compound, symmetry, case, theory, remark, result
ordered inverse spinel zinc orthostannate, P4122, tin-site barium, DD-RSH-CAM, the host's gap may be too wide, acceptor level (0/-) above Ev 2.63 eV; acceptor level (0/-) below Ec 2.15 eV; double acceptor level (-/2-) above Ev 3.03 eV; double acceptor level (-/2-) below Ec 1.75 eV
Ge at the Σ3 (112)[1-10] symmetric tilt grain boundary in fcc Rh, -, one solute atom per 0.71 nm², r²SCAN, only its sign was checked against measurements, "change in Griffith work of interfacial separation per solute atom (Rice-Wang, negative if embrittling), solute kept at the site where cleavage finds it -0.62 eV; ΔW_sep per unit area, no solute redistribution after cleavage -0.14 J/m²"